According to HSE06, the complex formed by a substitutional Mg impurity at the Si site and K in an interstitial position in alpha-quartz SiO2 (charge 0, spin 1/2, about C1 symmetry, nucleus: Si with 4 O at 1.60 to 1.63 Å, 1.63 Å from the atom with the most spin) (remark: HSE06, which gave the structure, may spread the hole too far; the isotropic part lacks core polarization) has a ²⁹Si principal hyperfine coupling constant (smallest in magnitude) of 23.2 MHz, a ²⁹Si principal hyperfine coupling constant (intermediate in magnitude) of 26.0 MHz and a ²⁹Si HF tensor principal value Aii (largest in magnitude) of 26.3 MHz.
At the HSE06 level, the complex formed by a substitutional B impurity at the C site and a substitutional B impurity at the Si site in beta-SiC (3C polytype, charge -1, spin 1/2, about C3v symmetry, nucleus: Si with 3 C at 1.89 to 1.92 Å and 1 B at 1.93 Å, 1.93 Å from the atom with the most spin, mean of 3 alike) (remark: the isotropic part lacks core polarization) shows a ²⁹Si principal hyperfine coupling constant (smallest in magnitude) of 8.48 MHz, a ²⁹Si principal hyperfine coupling constant (intermediate in magnitude) of 12.2 MHz and a ²⁹Si HF tensor principal value Aii (largest in magnitude) of 13.9 MHz.